DFT results

monoclinic ZrO2, arsenic substitutional on oxygen, threefold O site, charge +5, As relaxed off the site, like an interstitial beside a vacancy by DFT-HSE06 => on-site force constant of As along the softest direction 16.8 eV/Å², on-site force constant of As along the intermediate principal axis 24.1 eV/Å², on-site IFC of As (stiffest axis) 43.4 eV/Å²